gaseous Hf(NMe2)3(OAc)⁺, doublet, cation of: (acetato)tris(dimethylamido)hafnium
functional: ωB97X-D3(BJ)
zero-point energy EZP: 8.081 eV

gaseous Pt(CO)2(py)⁺, doublet, cation of: dicarbonyl(pyridine)platinum
functional: ωB97X-D3(BJ)
zero-point energy EZP: 2.929 eV

gaseous Cu(acac)(thf)⁺, doublet, cation of: (acetylacetonato)(tetrahydrofuran)copper
functional: ωB97X-D3(BJ)
zero-point energy EZP: 6.371 eV

gaseous Co(vtms)(CO)(NO), name: carbonyl(nitrosyl)(vinyltrimethylsilane)cobalt
functional: ωB97X-D3(BJ)
zero-point energy EZP: 4.665 eV

gaseous Te(OH)(OtBu), name: (tert-butoxo)(hydroxo)tellurium
functional: ωB97X-D3(BJ)
zero-point energy EZP: 3.817 eV

gaseous VCl3(OSiMe3)⁺, singlet, cation of: trichloro(trimethylsiloxo)vanadium
functional: ωB97X-D3(BJ)
zero-point energy EZP: 3.302 eV

gaseous MnCp(CO)(SMe2)⁺, sextet, cation of: carbonyl(cyclopentadienyl)(dimethyl sulfide)manganese
functional: ωB97X-D3(BJ)
remark: a ground state's spin is unsure
zero-point energy EZP: 4.595 eV

gaseous AlMe2(NC4H8)⁻, doublet, anion of: dimethyl(pyrrolidino)aluminium
functional: ωB97X-D3(BJ)
remark: the ion is at best metastable
zero-point energy EZP: 5.149 eV

gaseous La(NH2)(OiPr)2⁺, doublet, cation of: amidodiisopropoxolanthanum
functional: ωB97X-D3(BJ)
zero-point energy EZP: 5.963 eV

gaseous SeH(OSiMe3)⁻, doublet, anion of: hydrido(trimethylsiloxo)selenium
functional: ωB97X-D3(BJ)
zero-point energy EZP: 3.286 eV

gaseous Mo(C2Me2)(CO)5, name: (2-butyne)pentacarbonylmolybdenum
functional: ωB97X-D3(BJ)
zero-point energy EZP: 3.497 eV

gaseous Ru(PF3)5⁻, doublet, anion of: pentakis(trifluorophosphine)ruthenium
functional: ωB97X-D3(BJ)
zero-point energy EZP: 1.409 eV